With r²SCAN+rVV10, we obtain for KErIn₂Br₆ (space group No. 146) a hole effective mass in the ab plane of 3.6 m_0 and a hole effective mass along the c axis of 3.1 m_0.
With r2SCAN meta-GGA, we obtain for K₂PdH₄ (space group No. 139) a K/G of 1.95, a v_l of 3.37 km/s, a shear sound velocity of 1.86 km/s, an average elastic wave velocity v_m of 2.08 km/s, a Θ_D of 234 K and a theoretical minimum κ_L of 0.56 W m⁻¹ K⁻¹.